N on O's site in amorphous Ga-Zn oxide (Ga:Zn = 5:1) (at an O site originally bonded to Ga at 1.85 Å, Ga at 1.85 Å, Ga at 1.89 Å) was studied in DD-PBE0 (remark: a learned potential made the glass; not checked against measurements, and a related check on crystals missed; a single hole may be bound too weakly; one site in one model), where its correlation energy U equals -1.11 eV.
O interstitial near the amorphous HfO₂/amorphous SiO₂ interface (1.8 Å into the amorphous HfO2 from interface 2, bonded to 4 Hf at charge +2, bonded to 2 Hf + 1 Si at charge -2) was studied in r2SCAN (remark: one site in one model; includes a wider rearrangement of the stack; the defect moves or rebonds away from this site; not converged with the cell's size; its depth differs with its charge; the same calculation in HSE06 missed its lab check), where its spacing of the (q/q−1) and (q+1/q) charge transition levels, U_eff = ε(q/q−1) − ε(q+1/q), at q = -1 equals -0.62 eV.
Within HSE06 (relaxed in HSE06), nitrogen substituting for oxygen in amorphous indium gallium zinc oxide (In:Ga:Zn = 3:1:1) (threefold O site in the pristine host, with Zn at 1.92 Å and In at 2.06 and 2.08 Å) (remark: a learned potential made the glass; not checked against measurements, and a related check on crystals missed; one site in one model) is found to have a correlation energy U of 0.08 eV.
Within HSE06 (relaxed in HSE06), N on O's site in amorphous In-Ga-Zn oxide (In:Ga:Zn = 3:2:1) (at an O site originally bonded to Ga at 1.87 Å, Zn at 2.04 Å, Zn at 2.09 Å, In at 2.10 Å) (remark: a learned potential made the glass; not checked against measurements, and a related check on crystals missed; one site in one model; includes a lasting rearrangement of the glass) is found to have a correlation energy U of -0.12 eV.
a peroxide O-O dimer (self-trapped holes, defect charge +2) in amorphous In-Ga-O (1:1 In:Ga) (located within a few Å of an O atom contributing to the VBM, whose bonds were originally 1.85 Å to Ga and 2.02 and 2.22 Å to In) was studied in HISS (remark: a learned potential made the glass; not checked against measurements, and a related check on crystals missed; a single hole may be bound too weakly; one site in one model), where its correlation energy U equals -1.60 eV.
the O₂ interstitial in amorphous Ga-Zn oxide with a cation ratio of Ga:Zn = 2:1 (void-adjacent site whose q = 0 configuration is triplet O₂ with neither O metal-bound) was studied in DD-PBE0 (remark: a learned potential made the glass; not checked against measurements, and a related check on crystals missed; one site in one model), where its correlation energy U equals 0.43 eV.
a C vacancy close to the SiO₂/4H-SiC interface, SiO₂ covering both polar faces of the 4H-SiC (6.4 Å from the SiO₂/4H-SiC(0001) interface (Si face, interface 1), on the SiC side, site bonded to 4 Si) was studied in HSE06 (remark: one site in one model; this method missed its lab check), where its spacing of the (q/q−1) and (q+1/q) charge transition levels, U_eff = ε(q/q−1) − ε(q+1/q), at q = +1 equals 0.07 eV, its spacing of the (q/q−1) and (q+1/q) charge transition levels, U_eff = ε(q/q−1) − ε(q+1/q), at q = 0 equals 1.08 eV and its spacing of the (q/q−1) and (q+1/q) charge transition levels, U_eff = ε(q/q−1) − ε(q+1/q), at q = -1 equals 0.06 eV.
Within r2SCAN, missing N atom near the interface of an Al₂O₃ film on GaN(0001) (d = 6.2 Å from interface 2 into GaN, (000-1) N-face of GaN abutting Al₂O₃, NN: 4 Ga) (remark: one site in one model; the same calculation in HSE06 missed its lab check) is found to have a spacing of the (q/q−1) and (q+1/q) charge transition levels, U_eff = ε(q/q−1) − ε(q+1/q), at q = +2 of -0.02 eV, a spacing of the (q/q−1) and (q+1/q) charge transition levels, U_eff = ε(q/q−1) − ε(q+1/q), at q = +1 of 2.51 eV and a spacing of the (q/q−1) and (q+1/q) charge transition levels, U_eff = ε(q/q−1) − ε(q+1/q), at q = 0 of 0.18 eV.